DFT results

- orthorhombic Be3 Cs1 P9 Si5 in P222$_{1}$, orthorhombic: r²SCAN+rVV10 energy of formation -0.4 eV per atom
- tetragonal Cu2 La4 O1 in I4/mmm, tetragonal: r2SCAN meta-GGA energy of formation -0.9 eV per atom
- monoclinic Cl1 Ga1 H2 O2 in Cc, monoclinic: HSE06 hybrid DFT theoretical band gap 4.8 eV
- rhombohedral C3 Ga1 Hf4 in R$\bar{3}$m, rhombohedral: r2SCAN meta-GGA net moment 0.0 μB per atom
- KTlLa2Th2Ti2O12 in Pmma: r2SCAN meta-GGA mean surface energy of the equilibrium shape 0.28 J/m², share of the equilibrium shape on its main form of face 74 %, flatness of the equilibrium shape 6.57, elongation of the equilibrium shape 1, sphericity of the equilibrium shape 0.55, formation energy of a 5 nm particle -3.345 eV per atom
- trigonal C3 Nb4 Sb2 in P$\bar{3}$m1, trigonal, (0001) surface plane: r²SCAN+rVV10 surface energy 0.2 J/m²
- Cs3Sc4Se8 in R-3m: r²SCAN+rVV10 density 4.50 g/cm³, energy above competing phases 45 meV/atom, cohesive energy 4.52 eV/atom, states at Fermi level 0.22 per eV per atom
- trigonal C2 Hf3 Sn2 in P$\bar{3}$m1, trigonal: PBEsol, for its lowest face surface energy 0.78 J/m², work function 5.01 eV
- hexagonal Nb1 Ni6 Ta1 in P$\bar{6}$m2, hexagonal: r2SCAN meta-GGA energy of formation -0.3 eV per atom
- hexagonal Cu1 Pt1 in P$\bar{6}$m2, hexagonal: DFT (PBEsol) net moment 0.0 μB per atom
- orthorhombic Al1 Ga1 Hf2 in Amm2, orthorhombic: r2SCAN meta-GGA density 10.19 g/cm³, energy above competing phases 34 meV/atom, cohesive energy 5.29 eV/atom, states at Fermi level 0.51 per eV per atom
- cubic Nb1 Os1 Sb1 in F$\bar{4}$3m, cubic: HSEsol volume 19 Å³ per atom
- monoclinic Mn5 O8 in C2/m, monoclinic, (31$\bar{1}$) surface plane, on: cation: r²SCAN+U adsorption energy of CO on a metal or metalloid ion -0.54 eV, adsorption energy of H2O on a metal or metalloid ion -0.95 eV, adsorption energy of CO on a metal or metalloid ion less that of H2O 0.41 eV
- tetragonal Ge1 O6 Sn2 in P4$_{2}$/mnm, tetragonal: HSE06 hybrid DFT theoretical band gap 3.0 eV
- Ti7CuAl4 in Pm, (001) surface: r2SCAN meta-GGA surface energy 1.8 J/m²
- orthorhombic Au5 Ca6 in Immm, orthorhombic, (011) surface plane: r2SCAN meta-GGA surface energy 0.7 J/m²
- rhombohedral Ce6 O12 V1 in R$\bar{3}$, rhombohedral: r2SCAN meta-GGA mean surface energy of the equilibrium shape 0.76 J/m², share of the equilibrium shape on its main form of face 76 %, flatness of the equilibrium shape 1, elongation of the equilibrium shape 1.23, sphericity of the equilibrium shape 0.86, formation energy of a 5 nm particle -3.475 eV per atom
- rhombohedral Pb1 Pd4 in R$\bar{3}$m, rhombohedral: r2SCAN meta-GGA bulk modulus 152 GPa
- CaRh3Ga2 in P6/mmm: DFT (PBEsol) density 8.04 g/cm³, energy above competing phases 16 meV/atom, states at Fermi level 0.57 per eV per atom
- NdAlO3 in R-3c: r2SCAN meta-GGA bulk modulus 207 GPa
- HfPt4 in P4/m: r2SCAN meta-GGA bulk modulus 251 GPa
- rhombohedral SiO$_{2}$ (silicon(IV) oxide) in R$\bar{3}$c, rhombohedral: r2SCAN meta-GGA density 3.17 g/cm³, energy above competing phases 113 meV/atom, cohesive energy 6.36 eV/atom [observed: SiO2 (phase not stated): density = 2.65 g/cm³ (crystalline), cohesive energy = 1864.9 kJ/mol (standard enthalpy of atomization)]
- tetragonal B6 Ba2 Br1 Co6 Gd2 in I4/mmm, tetragonal: r2SCAN meta-GGA theoretical band gap 0.0 eV
- GaAlAs2O8 in P-1, (010) surface: band alignment in G0W0 (on r²SCAN's bands) ionisation energy by G0W0 10.72 eV, electron affinity by G0W0 5.64 eV
- tetragonal Hg2 Ra9 Se9 in I4/mmm, tetragonal: r²SCAN+rVV10 energy of formation -2.0 eV per atom
- Ba3ZnGa in Cmcm: r²SCAN+rVV10 density 4.70 g/cm³, energy above competing phases 24 meV/atom, cohesive energy 2.54 eV/atom, states at Fermi level 0.61 per eV per atom
- hexagonal Al1 In1 O3 in P6$_{3}$mc, hexagonal, (21$\bar{3}$0) surface plane: r2SCAN meta-GGA surface energy 1.5 J/m²
- CaB3N in P4/mbm: r2SCAN meta-GGA net moment 0.0 μB per atom
- monoclinic La1 Na1 Se2 in C2/m, monoclinic, As atom occupying a Se lattice site: r²SCAN, against HSE06's band edges defect's acceptor level, above the valence-band top 0.47 eV, defect's deepest level, from the nearer band edge 0.47 eV
- cubic Mg4 Se3 Te1 in P$\bar{4}$3m, cubic, Li atom occupying a Mg lattice site: r²SCAN+rVV10, against HSE06's band edges dopant acceptor level above the valence-band top 1.15 eV, defect's deepest level, from the nearer band edge 1.15 eV
- trigonal Cd2 Ga4 Si2 Y3 in P$\bar{3}$m1, trigonal: r2SCAN meta-GGA energy of formation -0.5 eV per atom
- tetragonal Co3 Ga4 La1 in P4/mmm, tetragonal, (112) surface plane: r2SCAN meta-GGA work function 4.0 eV